First-principles data

## V$_4$C$_2$As$_3$P (space group Pm, #6)
BEEF-vdW results
remark: doubtful: the cell and its end members may not have kept one structure
energy of mixing ΔE$_{mix}$ (reference states: V$_2$CAs$_2$ and V$_2$CP$_2$, both in space group R$\bar{3}$m): 23.35 meV per atom